DFT results

[transition-state theory on RPBE//r²SCAN+rVV10] adsorbate-free Si(001)-(2×1), reaction SiH2Cl2(g) → SiHCl2* + H* (dissociative adsorption) at the two atoms of one dimer (bare Si and bare Si), 2.36 nm² surface cell (remark: r2SCAN+rVV10 missed its lab check on barriers): lg(r/s⁻¹) per free surface site, gas → TS, 1 Torr, 400 °C = -1.9, lg(r/s⁻¹) per free surface site, gas → TS, 1 Torr, 600 °C = -1.1, lg(r/s⁻¹) per free surface site, gas → TS, 1 Torr, 800 °C = -0.6, lg(r/s⁻¹) per free surface site, gas → TS, 1 Torr, 1000 °C = -0.2
[transition-state theory on rev-vdW-DF2//r²SCAN+rVV10] amorphous SiO2 with a surface OH density of 4.1 nm⁻², etch step (*O)2Si(OH)2 + H2O(g) → (*O)Si(OH)3 + *OH (H2O breaking the Si-O back bond, with a neighbouring group of the surface as the proton's relay; once the site has reacted with 1 H2O), initial d(Si-O) = 1.62, 1.63, 1.63, 1.64 Å at the reacting Si, 1.64 Å bond broken, cell area 1.45 nm² (remark: r2SCAN+rVV10 missed its lab check on barriers; one patch of a glass that a learned potential made; one site of one small amorphous model; the surface is metastable, as it has a lower form): common logarithm of the rate in s⁻¹ per empty site for crossing the barrier from the gas at 1 Torr and 250 °C = -10.9, common logarithm of the rate in s⁻¹ per empty site for crossing the barrier from the gas at 1 Torr and 600 °C = -5.4, log10 of the rate constant in s⁻¹ for passage from the adsorbed state through the TS at 25 °C = -21.6, log10 of the rate constant in s⁻¹ for passage from the adsorbed state through the TS at 250 °C = -6.6, log10 of the rate constant in s⁻¹ for passage from the adsorbed state through the TS at 600 °C = 1.3
[transition-state theory on HSE06-D3(BJ)//r²SCAN+rVV10] H-passivated Si0.5Ge0.5(001)-2×1, except at the reaction site, pseudomorphic to Si with −2.0% in-plane strain, reaction SiHCl3(g) → SiHCl2* + Cl* (dissociative adsorption) at the two atoms of one dimer (bare Si and bare Si), 2.36 nm² surface cell (remark: r2SCAN+rVV10 missed its lab check on barriers; one random arrangement of the alloy): lg(r/s⁻¹) per free surface site, gas → TS, 1 Torr, 400 °C = 3.2, lg(r/s⁻¹) per free surface site, gas → TS, 1 Torr, 600 °C = 2.8, lg(r/s⁻¹) per free surface site, gas → TS, 1 Torr, 800 °C = 2.6, lg(r/s⁻¹) per free surface site, gas → TS, 1 Torr, 1000 °C = 2.5, common logarithm of the rate constant in s⁻¹ for the adsorbed reactant to cross the barrier at 400 °C = 10.0, common logarithm of the rate constant in s⁻¹ for the adsorbed reactant to cross the barrier at 600 °C = 10.4